Simulation summary

Task: estimate the PBEsol result for LaYAl2O6 in R32, No. 155 (-3% biaxial strain in the (10-10) plane) (remark: doubtful: the cells may differ in a second way, such as a distortion that only some of them made, so their differences needn't come from the stated change).
Answer: computed energy band gap 3.81 eV

Task: estimate the r²SCAN result for TiNbRu2 in P4/mmm, No. 123 (-0.75% uniaxial strain along [110]).
Answer: computed energy band gap 0.00 eV

Task: estimate the GW (G0W0 from PBE) result for PbBi2HfO6 in R32, No. 155 (at 6 GPa).
Answer: computed energy band gap 1.29 eV

Task: estimate the PBEsol result for a sheet of W3Se5Te.
Answer: computed energy band gap 1.59 eV